r2SCAN+rVV10 gives amorphous 54.1TiO2·37.8ZrO2·8.1Ta2O5 (remark: a learned potential made the glass; this method failed its lab check; its conductivities tend to be low) an Allen-Feldman thermal conductivity at 100 K of 0.459 W/mK, an Allen-Feldman thermal conductivity at 150 K of 0.670 W/mK, an Allen-Feldman thermal conductivity at 200 K of 0.825 W/mK, an Allen-Feldman thermal conductivity at 250 K of 0.937 W/mK, an Allen-Feldman thermal conductivity at 400 K of 1.12 W/mK and an Allen-Feldman thermal conductivity at 500 K of 1.18 W/mK. r2SCAN+rVV10 predicts that amorphous Si47C6N18H29 (at.%, density 2.487 g/cm³) (remark: a learned potential made the glass; this method failed its lab check; its conductivities tend to be low) has an Allen-Feldman thermal conductivity at 100 K of 0.399 W/mK, an Allen-Feldman thermal conductivity at 150 K of 0.561 W/mK, an Allen-Feldman thermal conductivity at 200 K of 0.668 W/mK, an Allen-Feldman thermal conductivity at 250 K of 0.739 W/mK, an Allen-Feldman thermal conductivity at 400 K of 0.851 W/mK and an Allen-Feldman thermal conductivity at 500 K of 0.885 W/mK.